hybrid DFT (HSE06) predicts that Va_Se⁰ in monoclinic Mg₂HgSe₃ (Cc) (Se-rich) has a formation energy E_f of 2.52 eV.

DFT (r2SCAN) gives tetragonal MnIrO₄ (I4₁md) a bulk modulus of 270 GPa.

DFT (r2SCAN) predicts that a (210) slab of CsCl-type RuGa has a work function φ of 4.54 eV.

r2SCAN+rVV10 gives orthorhombic sodium tetrachlorogallate (P2₁2₁2₁) a modulus of rigidity of 8 GPa and an elastic modulus (E) of 21 GPa.